Compound  Symmetry  Case  Method  Remark  Result
hydroxylated m-HfO2(001) slab with 7.6 bridge-bonded OH per nm² of surface  -  C atom (bonded to 3 H and C) of intact adsorbed EtOH, 0.95 nm⁻² coverage  r2SCAN ΔSCF on r2SCAN+rVV10 geometries  not checked against measurements  core-level C 1s binding-energy shift (relative to C bonded to 3 H and C in gaseous EtOH) -0.14 eV; initial-state part of the C 1s shift (relative to C bonded to 3 H and C in gaseous EtOH) 0.98 eV; final-state (screening) part of the C 1s shift (relative to C bonded to 3 H and C in gaseous EtOH) -1.12 eV
pristine Ru(0001) slab  -  band of the antisymmetric Ti-N stretch of N bonded to two C, Ru and Ti (mixed with the skeletal bend at N bonded to two C, Ru and Ti; one mode per cell) at the reacting site after the step Ti(NMe2)4 → Ti(NMe2)3* + NMe2*, slab model with a cell area of 1.0 nm²  r2SCAN+rVV10  such values missed their lab check in r2SCAN+rVV10; the product may have lower forms  harmonic wavenumber 541 cm-1; harmonic wavenumber with D in place of H 486 cm-1
wurtzite aluminum nitride  P63mc  complex formed by an Y-on-Al substitution and the N self-interstitial (Y_Al–N_i), Cs-symmetric defect, net charge -1  HSE06 at r2SCAN's lattice  -  bond length N-N (at the defect) 1.470 Å
the reaction SiBr3Cl* → SiBr3* + Cl* on Si-terminated ZrSi2(021) (axes c < a < b)  -  -  rev-vdW-DF2  DFT didn't follow the whole path  Cl-Si distance in the transition state (breaking bond) 2.06 Å; magnitude of the transition state's imaginary frequency (rigid slab) 60 cm-1; net Bader charge on the adsorbate in the transition state -0.18 e; zero-point correction to the forward barrier -0.02 eV
the reaction Si2Cl6* → 2 SiCl3* on Co/Si-terminated CoSi(100) precovered with 3.4 CO per nm²  -  1.17 nm² cell  r2SCAN+rVV10//rev-vdW-DF2  the same calculation in rev-vdW-DF2 missed its lab check on clean surfaces' barriers; only an estimate, as no saddle converged; the slab's lower magnetic state isn't used  activation barrier from the adsorbed reactant 0.92 eV; energy of the transition state less that on the clean surface, both relative to the gas 1.26 eV
W2C  P-31m  Li on W's site, rich limits set by the pure elements or spontaneous vacancies, ignoring other compounds  r²SCAN  not checked against measurements  solution energy (W-rich, Li from bulk Li) -0.26 eV; solution energy (C-rich, Li from bulk Li) -0.30 eV
amorphous In3GaZn2O8 capped with amorphous HfO2  -  Hf atom (bonded to 6 O at 1.98 to 2.28 Å; 3.0 Å from the defect's centre; 1.7 Å into the amorphous HfO2 from the interface) at N on O's site with added H (charge +6; 1.2 Å into the amorphous In3GaZn2O8 from the interface) in a stack  HSE06 ΔSCF  atoms' shifts narrowly missed their lab check; one small model of the interface; includes a wider rearrangement of the stack; atoms move off their sites; the frozen core made Hf's shifts 21% too large in test molecules  core-level Hf 4f binding-energy shift (relative to the mean line inside the amorphous HfO2 without the defect) 1.23 eV
O_N substitutional at an N dangling-bond site with two Si and one Ga neighbour, near a Si3N4/polar-face GaN interface  -  Ga-face (0001) GaN/a-Si3N4 interface 1, 1.1 Å into the Si3N4  r²SCAN  one site in one model; shallow levels aren't counted  stable charge across the gap of GaN 0.00 e
surface step from the adsorbed cyclopentadienyl ring to the CHCHCHCHCH adsorbate on copper (111)  -  -  rev-vdW-DF2  -  C-C distance in the transition state (breaking bond) 2.40 Å; magnitude of the transition state's imaginary frequency (rigid slab) 181 cm-1; net Bader charge on the adsorbate in the transition state -0.66 e; zero-point correction to the forward barrier -0.12 eV
normal Si–Si bond plus 2 extra Cl atoms near the interface of SiO2 with Si(001) (model 2)  -  1.9 Å deep in Si, measured from interface 1  TASK  one site in one model; shallow levels aren't counted; the defect moves or rebonds away from this site; its depth differs with its charge  stable charge with the Fermi level at the VBM of Si 0.00 e; stable charge with the Fermi level at the CBM of Si -1 e
amorphous InGaZnO4 with 6.9 OH per nm²  -  O atom (in C2H7O3Sn; bonded to H and Sn) of the adsorbed product of the step O-Sn(OMe)3* + H2O → O-Sn(OH)(OMe)2* + MeOH (earlier: Sn(OMe)4 monomer binds at O-H and loses OMe as MeOH), coverage 0.86 per nm²  r2SCAN ΔSCF on r2SCAN+rVV10 geometries  its lab check passed, but had no case like this; one small patch, and a learned potential made the glass; the surface is metastable, as it has a lower form; the product may have lower forms  core-level O 1s binding energy (from the vacuum level of the adsorbate-free surface, calibrated to one measured line) 536.77 eV; core-level O 1s binding-energy shift (relative to the substrate's own line) 2.23 eV; initial-state part of the O 1s shift (relative to the substrate's own line) 0.59 eV; final-state (screening) part of the O 1s shift (relative to the substrate's own line) 1.64 eV
pristine tungsten (110) substrate  -  surface W atom (bonded to 10 W, and to Cl of the adsorbate; level with the adsorbate-free surface's top heavy atom; one of 2 alike) beside reacted SiCl2 (split into ClSi (on W) and Cl (on W)), 0.88 nm⁻² coverage  r2SCAN on r2SCAN+rVV10 geometries  other products may be lower  Bader charge of W (ground state) 0.14 e; Bader charge of W (with the core hole, counting its charge) -0.43 e; range of the initial-state W 4f7/2 shifts over the like atoms (highest less lowest) 0.07 eV
ordered Mg0.5Zn0.5O  Pmc21  Ga-on-Zn substitution (GaZn), ordered alloy, at the chemical-potential limit that minimizes the defect formation energy, μ_Ga = -0.48 eV and μ_Zn = 0 eV referenced to the elements  r2SCAN with HSE06 band edges + a hydrogenic model with r2SCAN's band mass  the host itself is unstable; the chemical potentials are unsure; not checked against measurements  formation energy with Fermi level at valence band top (charge 0) 0.66 eV
(Y, H)-codoped Pbcn HfO2 with 6.25% of the cations replaced by Y and 3.12% of the anions by H  -  unstressed, disorder represented by a single Hf30Y2O62H2 quasirandom cell  r2SCAN+rVV10  -  effective coordination number of Y 5.9; mean bond length of Y 2.230 Å; effective coordination number of Hf 5.8; mean bond length of Hf 2.078 Å; effective coordination number of O 2.9; mean bond length of O 2.083 Å
phosphosilicate glass with one P to eight Si (modelled as Si32P4O74)  -  reaction Si-O + CH3OH → Si-OCH3 + H-O of one molecule with one Si-O bond, at one 1.63 Å bond picked for a low transition state, with the attacked Si bonded to 4 O, and the leaving O to 1 P and 1 Si at an angle of 155° to the bond  PBE0-D3(BJ) on r2SCAN+rVV10 geometries  the same calculation in r2SCAN+rVV10 missed its lab check on reaction energies; the glass is a bond-switching model  reaction energy (from the free gas and the empty glass, negative if favourable) -0.31 eV
a-InGaZnO (In:Ga:Zn = 1:1:4)  -  Ga atom (bonded to 4 O; 3.97 Å from the defect) (the lower in shift of 2 such) at an O vacancy with one H 4.2 Å away (charge -1; as H on metal; the missing O was bonded to 4 Zn; the metals nearest to the vacant site are Zn at 1.5 Å, Zn at 1.7 Å, In at 2.1 Å, Zn at 2.7 Å and Zn at 3.3 Å)  r²SCAN  not checked against measurements; a learned potential made the glass; it may ionize in a larger cell; metals trap two of the electrons, and in HSE06 such forms are almost never as stable as charge +1; without the cell's charged background, about 0.2 eV higher per unit of positive charge; with the core hole its sign may differ  initial-state Ga 1s binding-energy shift (relative to its element's mean in the defect-free film) -0.18 eV; initial-state Ga 1s binding-energy shift (relative to the same atom without the defect) -0.02 eV